First-principles data

When trigonal WMoSSe₃ [P3m1] (+2% biaxial strain in (0001), no Poisson relaxation) is calculated with PBE+D3(BJ), the energy relative to the unstrained cell is 11.00 meV/atom and the mean in-plane stress, positive in tension is 4.558 GPa.

We ran PET-OMat-S (machine-learned potential) on tetragonal Fe₈Co₇Ni [P4/mmm] (-3% isotropic strain within the (001) plane) and found that its energy relative to the unstrained cell is 6.561 meV/atom and its mean in-plane stress, positive in tension is -2.872 GPa.

We ran PBE+D3 on Cd2PI [R3m] (-0.5% biaxial strain in the (0001) plane) and found that its energy relative to the unstrained cell is 0.545 meV/atom and its mean in-plane stress, positive in tension is -0.483 GPa.

When Sc2O3 [P-3m1] (+3.6% uniaxial strain along [11-20]) is calculated with rigid-ion Morse (force field) (remark: doubtful: it relaxed to a cell whose proportions differ from the given one's by over 8%), the energy relative to the unstrained cell is -22.33 meV/atom and the uniaxial stress, positive in tension is -8.429 GPa.